Simulation summary

Crystal	Space group	Case	Functional	Remark	Midgap formation energy [eV]	Favoured charge state with the Fermi energy at the middle of the band gap [e]	Defect formation energy ΔH$_D$,q (q = 0, E$_F$ = E$_V$) [eV]
BiSbTe3	P2/m	Gd on Bi's site, an ordered alloy, with the pure elements as reservoirs	HSE06	an unsure finite-size correction; the guest's 4f shell is frozen; not checked against measurements	-3.40	0.00	-3.40